DFT-PBEsol run on WAs2 (C2/m), biaxially strained by +2.4% in the (100) plane, cell otherwise fixed finished: optical reflectivity at a wavelength of 589 nm = 48.10 %, real refractive index (589 nm) = 4.310, imaginary part of the refractive index at 589 nm = 2.241, real refractive index (193 nm) = 1.682, imaginary part of the refractive index at 193 nm = 2.982
DFT (r2SCAN) run on MnBiNO (P4/nmm), at p = 12 GPa finished: optical reflectivity at a wavelength of 589 nm = 31.93 %, real refractive index (589 nm) = 2.178, imaginary part of the refractive index at 589 nm = 1.643, real refractive index (193 nm) = 2.295, imaginary part of the refractive index at 193 nm = 1.712
DFT (r2SCAN) run on GeSnTe2 (P4/mmm), [001]–[110] shear strain: +1.5% finished: optical reflectivity at a wavelength of 589 nm = 70.98 %, real refractive index (589 nm) = 3.472, imaginary part of the refractive index at 589 nm = 5.278, real refractive index (193 nm) = 1.581, imaginary part of the refractive index at 193 nm = 1.397
HSE06+BSE run on SrPbHf2O6 (Imm2), biaxial ε_∥ = +0.75%, (100) plane finished: optical reflectivity at a wavelength of 589 nm = 16.80 %, real refractive index (589 nm) = 2.389
DFT (r2SCAN) run on Pd9CuSn2 (P4/mmm) finished: optical reflectivity at a wavelength of 589 nm = 66.77 %, real refractive index (589 nm) = 2.338, imaginary part of the refractive index at 589 nm = 4.124, imaginary part of the refractive index at 193 nm = 1.595
HSE06+BSE run on ZnAl2O4 spinel finished: optical reflectivity at a wavelength of 589 nm = 8.252 %, real refractive index (589 nm) = 1.806; vs expt.: refractive index 1.8 (gahnite, at 589 nm)
DFT (r2SCAN) run on P2Ir2O7 (Fd-3m) finished: optical reflectivity at a wavelength of 589 nm = 30.36 %, real refractive index (589 nm) = 2.192, imaginary part of the refractive index at 589 nm = 1.550, real refractive index (193 nm) = 1.983, imaginary part of the refractive index at 193 nm = 1.848
DFT (r2SCAN) run on Sr2HgGe (P4/mmm), ordered P4/mmm structure with 67% unlike-atom pairs (remark: doubtful) finished: optical reflectivity at a wavelength of 589 nm = 52.17 %, real refractive index (589 nm) = 1.863, imaginary part of the refractive index at 589 nm = 2.717, imaginary part of the refractive index at 193 nm = 1.621
DFT-PBEsol run on Mg2Cu3Ge (P63/mmc) finished: optical reflectivity at a wavelength of 589 nm = 66.86 %, real refractive index (589 nm) = 3.376, imaginary part of the refractive index at 589 nm = 4.648, real refractive index (193 nm) = 0.836, imaginary part of the refractive index at 193 nm = 1.907
DFT (r2SCAN) run on Pt4Ag3Sn (I4/mmm) finished: optical reflectivity at a wavelength of 589 nm = 58.02 %, real refractive index (589 nm) = 2.407, imaginary part of the refractive index at 589 nm = 3.365, imaginary part of the refractive index at 193 nm = 1.674
DFT-PBEsol run on Hf4ZrRh (P4/mmm), +1% uniaxial strain along [001], other dimensions held finished: optical reflectivity at a wavelength of 589 nm = 54.56 %, real refractive index (589 nm) = 3.251, imaginary part of the refractive index at 589 nm = 3.248, real refractive index (193 nm) = 1.296, imaginary part of the refractive index at 193 nm = 2.316
TM run on CsCd4Bi3 (P4/mmm) finished: optical reflectivity at a wavelength of 589 nm = 53.02 %, real refractive index (589 nm) = 4.170, imaginary part of the refractive index at 589 nm = 2.963, real refractive index (193 nm) = 0.531, imaginary part of the refractive index at 193 nm = 1.649
DFT (r2SCAN) run on Ga3Al5N7P (P3m1) finished: optical reflectivity at a wavelength of 589 nm = 14.62 %, real refractive index (589 nm) = 2.234, imaginary part of the refractive index at 589 nm = 0.089, real refractive index (193 nm) = 2.614, imaginary part of the refractive index at 193 nm = 1.316
DFT-PBEsol run on Tl3SeO3F3 (R3m) finished: optical reflectivity at a wavelength of 589 nm = 26.38 %, real refractive index (193 nm) = 2.187, imaginary part of the refractive index at 193 nm = 1.110
DFT-PBEsol run on In2Al2PAs3 (Cmmm) finished: optical reflectivity at a wavelength of 589 nm = 53.85 %, real refractive index (589 nm) = 5.300, real refractive index (193 nm) = 1.004, imaginary part of the refractive index at 193 nm = 2.492
DFT-PBEsol run on chalcopyrite AgInSe2, uniaxial strain ε = +2.4% along [001] finished: optical reflectivity at a wavelength of 589 nm = 32.13 %, real refractive index (589 nm) = 2.976, imaginary part of the refractive index at 589 nm = 1.316, real refractive index (193 nm) = 1.679, imaginary part of the refractive index at 193 nm = 1.936; vs expt.: unstrained AgInSe2 (chalcopyrite, I-42d): refractive index 2.62 (at 10600 nm)
r2SCAN+rVV10 run on SrPtSn (P213) finished: optical reflectivity at a wavelength of 589 nm = 52.38 %, real refractive index (589 nm) = 2.688, imaginary part of the refractive index at 589 nm = 2.996, real refractive index (193 nm) = 1.288, imaginary part of the refractive index at 193 nm = 1.503
DFT-PBEsol run on NbCoPtAl (F-43m) finished: optical reflectivity at a wavelength of 589 nm = 44.74 %, real refractive index (589 nm) = 3.538, imaginary part of the refractive index at 589 nm = 2.240, real refractive index (193 nm) = 1.845, imaginary part of the refractive index at 193 nm = 2.379
r2SCAN+D3(BJ) run on GaSb3S3Te3 (Pm), uniaxial strain ε = -1.5% along [010] finished: optical reflectivity at a wavelength of 589 nm = 53.79 %, real refractive index (589 nm) = 4.633, real refractive index (193 nm) = 1.206, imaginary part of the refractive index at 193 nm = 1.708
BEEF-vdW run on Hf2S2SeTe (P21/m), cell parameters taken from Pt2S2SeTe finished: optical reflectivity at a wavelength of 589 nm = 41.32 %, real refractive index (589 nm) = 3.642, imaginary part of the refractive index at 589 nm = 1.810, real refractive index (193 nm) = 1.976, imaginary part of the refractive index at 193 nm = 2.156
DFT (r2SCAN) run on TaNiGe (P-62m) finished: optical reflectivity at a wavelength of 589 nm = 49.83 %, real refractive index (589 nm) = 4.145, real refractive index (193 nm) = 2.370, imaginary part of the refractive index at 193 nm = 2.059
MVS run on BaLuCuAlO5 (P4mm), cell parameters taken from BaLuCuFeO5 finished: optical reflectivity at a wavelength of 589 nm = 6.156 %, real refractive index (589 nm) = 1.633, imaginary part of the refractive index at 589 nm = 0.167, real refractive index (193 nm) = 2.217, imaginary part of the refractive index at 193 nm = 0.374
DFT-PBEsol run on SnGeSeTe (Pmmm), at p = 2 GPa finished: optical reflectivity at a wavelength of 589 nm = 73.13 %, real refractive index (589 nm) = 3.625, imaginary part of the refractive index at 589 nm = 5.707, real refractive index (193 nm) = 1.452, imaginary part of the refractive index at 193 nm = 1.929
DFT-PBEsol run on Pd2AgCu2In (P-6m2) finished: optical reflectivity at a wavelength of 589 nm = 68.70 %, real refractive index (589 nm) = 1.575, imaginary part of the refractive index at 589 nm = 3.674, real refractive index (193 nm) = 1.291, imaginary part of the refractive index at 193 nm = 1.657
r2SCAN+rVV10 run on SnSi5C2 (Pmm2) finished: optical reflectivity at a wavelength of 589 nm = 57.18 %, real refractive index (589 nm) = 3.658, imaginary part of the refractive index at 589 nm = 3.532, real refractive index (193 nm) = 1.037, imaginary part of the refractive index at 193 nm = 2.620
DFT-PBEsol run on MnNiZn6 (I4/mmm) finished: optical reflectivity at a wavelength of 589 nm = 51.46 %, real refractive index (589 nm) = 2.801, imaginary part of the refractive index at 589 nm = 2.938, real refractive index (193 nm) = 0.906, imaginary part of the refractive index at 193 nm = 2.164
DFT-PBEsol run on NbCu (P4/mmm) finished: optical reflectivity at a wavelength of 589 nm = 55.63 %, real refractive index (589 nm) = 2.831, imaginary part of the refractive index at 589 nm = 3.293, real refractive index (193 nm) = 1.553, imaginary part of the refractive index at 193 nm = 2.216
DFT-PBEsol run on In4PBi2Sb (I-4) finished: optical reflectivity at a wavelength of 589 nm = 41.50 %, real refractive index (589 nm) = 3.532, imaginary part of the refractive index at 589 nm = 1.901, real refractive index (193 nm) = 0.723, imaginary part of the refractive index at 193 nm = 1.996
DFT-PBEsol run on PrMo2Si2C (P4/mmm), biaxial ε_∥ = -2.25%, (001) plane finished: optical reflectivity at a wavelength of 589 nm = 50.27 %, real refractive index (589 nm) = 3.238, imaginary part of the refractive index at 589 nm = 2.843, real refractive index (193 nm) = 1.873, imaginary part of the refractive index at 193 nm = 2.527
DFT (LDA) run on Ag2WBr6 (R-3) finished: optical reflectivity at a wavelength of 589 nm = 11.38 %, real refractive index (589 nm) = 1.889, imaginary part of the refractive index at 589 nm = 0.424, real refractive index (193 nm) = 2.336, imaginary part of the refractive index at 193 nm = 1.488
HSE06+BSE run on Ca2Si3O8 (C2/m), biaxial ε_∥ = -1%, (001) plane finished: optical reflectivity at a wavelength of 589 nm = 8.609 %, real refractive index (589 nm) = 1.831
rev-vdW-DF2 run on NaHS (P4/nmm) finished: optical reflectivity at a wavelength of 589 nm = 10.04 %, real refractive index (589 nm) = 1.928, imaginary part of the refractive index at 589 nm = 0.000, real refractive index (193 nm) = 2.513, imaginary part of the refractive index at 193 nm = 0.938